First-principles data

| Crystal | Symmetry | Method | Remark | Energy relative to the composition-weighted average of AgGaTe2 and AgAlTe2 in their P21/c forms [meV atom⁻¹] |
|---|---|---|---|---|
| Ag2AlGaTe4 | P21 | HSE06 | - | 0.992 |
| ordered AgAl0.75Ga0.25Te2 | P1 | r²SCAN-L | doubtful: it includes the strain energy of another functional's geometry | 0.598 |